Calculated properties

CdI2-type CoBr2, 2D form, N = 4 layers; mTASK; ionization potential: 6.6 eV
Bi2SSeI2 [Pm], sheet, 2 layers; r²SCAN+D3(BJ) (remark: doubtful); ionization potential: 6.2 eV
FeTeO3F [P21/c], (001) surface, 6.2 Å film; DFT (r2SCAN) (remark: not the ground state); ionization potential: 5.6 eV
BaAlSiF(100) slab [P4/nmm], d_slab = 8.4 Å; r²SCAN+D4+SOC; ionization potential: 3.4 eV
Mo5S7SeTe2 [Cm], 2D form, 1 ML; rVV10 (remark: doubtful); ionization potential: 5.6 eV
Cs2AsF5(100) slab [I4mm], d_slab = 6.6 Å; DFT (PBEsol); ionization potential: 6.3 eV
ZnSnPSb(010) slab [Cc], d_slab = 4.2 Å; DFT (r2SCAN); ionization potential: 5.1 eV
ordered PbS0.75Se0.25(100) slab [Pmmn], d_slab = 10.5 Å; DFT (r2SCAN); ionization potential: 4.4 eV
ordered Ga0.6Al0.4P(010) slab [Imm2], d_slab = 9.6 Å; DFT (LDA); ionization potential: 5.5 eV
ordered Zr0.5Ti0.5O2(001) slab [P21], d_slab = 15.3 Å; WC; ionization potential: 3.9 eV
InAl3N4 [R3m], (11-20) surface, 4.8 Å film; DFT (r2SCAN); ionization potential: 5.1 eV
tin platinum sulfide (Sn2PtS6) [C2/m], 2D form, N = 2 layers; r²SCAN+D3(BJ); ionization potential: 6.6 eV